Computed values

1. GaB₄N₃P₂ [R3m]: r2SCAN+rVV10 (remark: doubtful: the gap is so narrow that the bands may be inverted) electron band mass 0.43 m₀
2. Cu₂InGaO₄ (copper indium gallium oxide) [P-3m1]: WC electron band mass 0.47 m₀